In4P3Sb [Amm2] | GGA-PBEsol | calculated VBM–CBM gap: 0.00 eV